First-principles data

SevenNet-0 (machine-learned potential) predicts that monoclinic Sr3Zn4Si2 [No. 12] ((001)-plane biaxial strain: +1.5%) has a strain energy per atom of 2.138 meV per atom and an avg. in-plane stress (+ = tension) of 0.902 GPa.